DFT results

Compound; Symmetry; System; Functional; Remark; Result
B2 AlRh; -; +2% uniaxial strain along [110]; v2-sregTM; -; "density of states within about 0.2 eV of the Fermi level 0.298 states/eV per atom; mean Fermi velocity 5.280 10⁵ m/s"
TaAg2In intermetallic; F-43m; -; DFT (PBEsol); -; "density of states within about 0.2 eV of the Fermi level 0.650 states/eV per atom; mean Fermi velocity 3.036 10⁵ m/s; shear modulus (Hill average) 30.85 GPa; Young's modulus (Hill average) 85.92 GPa; elastic constant C11 148.0 GPa; elastic constant C12 126.1 GPa"
Ti2VNi intermetallic; P4/mmm; -; mBEEF; -; "density of states within about 0.2 eV of the Fermi level 1.096 states/eV per atom; mean Fermi velocity 3.136 10⁵ m/s"
yttrium cobalt phosphide (YCo2P2); I4/mmm; -2.4% biaxial strain in the (100) plane, other dimensions held; HSE06 hybrid DFT; -; "density of states within about 0.2 eV of the Fermi level 0.198 states/eV per atom; spin polarisation near the Fermi level 15.77 %; largest spin moment on one atom 0.994 μB; energy relative to the unstrained cell 21.82 meV/atom; mean in-plane stress, positive in tension -11.40 GPa"
SrAuIn2Ge; I4mm; +1% uniaxial strain along [110]; HSE06 hybrid DFT; -; "density of states within about 0.2 eV of the Fermi level 0.221 states/eV per atom; energy relative to the unstrained cell 0.549 meV/atom; uniaxial stress, positive in tension 0.736 GPa"
cobalt boride (CoB); Pnma; -; WC; -; density of states within about 0.2 eV of the Fermi level 0.208 states/eV per atom
yttrium indium carbide (Y2InC); R-3m; -; SG4; doubtful: the average over energy may be far from the value at the Fermi level itself, and can even change the other way; density of states within about 0.2 eV of the Fermi level 0.729 states/eV per atom
titanium copper germanide (Ti2CuGe); P4/mmm; +1% biaxial strain in the (001) plane; r2SCAN+rVV10+SOC; -; "density of states within about 0.2 eV of the Fermi level 0.921 states/eV per atom; mean Fermi velocity 2.588 10⁵ m/s; energy relative to the unstrained cell 1.235 meV/atom; mean in-plane stress, positive in tension 1.224 GPa"
lutetium gold germanide (LuAuGe); P63mc; -1% uniaxial strain along [1-100]; DFT-LDA; -; density of states within about 0.2 eV of the Fermi level 0.213 states/eV per atom
AlSc2Hf intermetallic; P4/mmm; -; rVV10; -; "density of states within about 0.2 eV of the Fermi level 0.915 states/eV per atom; mean Fermi velocity 2.909 10⁵ m/s"
TiNbGa6 intermetallic; P4/mmm; -; vdW-DF3-opt1; -; density of states within about 0.2 eV of the Fermi level 0.233 states/eV per atom
Ni2CuAl; Pmmm; -; LDA (VWN); -; "density of states within about 0.2 eV of the Fermi level 0.362 states/eV per atom; mean Fermi velocity 5.262 10⁵ m/s"
vanadium niobium nitride (V2Nb3N5); P-6m2; on the lattice of Ta2Nb3N5; HSE06 hybrid DFT; -; density of states within about 0.2 eV of the Fermi level 0.043 states/eV per atom
BaAu2Sn2 intermetallic; I4/mmm; -; SOGGA; -; density of states within about 0.2 eV of the Fermi level 0.439 states/eV per atom
hafnium indium nitride (Hf2InN); R-3m; -; r2SCAN+SOC; -; "density of states within about 0.2 eV of the Fermi level 0.351 states/eV per atom; mean Fermi velocity 4.623 10⁵ m/s"
LuIr intermetallic; P63/mmc; +1.2% uniaxial strain along [0001]; DFT-LDA; -; "density of states within about 0.2 eV of the Fermi level 0.939 states/eV per atom; mean Fermi velocity 3.461 10⁵ m/s"